crystal, space group, method, result
triclinic Cs₄K₄CrO₅(N₃)₃F, P1, r²SCAN+rVV10, modulus of elasticity in shear 6 GPa; elastic modulus (E) 17 GPa
FeSnAs, Pmn21, r²SCAN+rVV10, average volume per atom 18.7 Å³/atom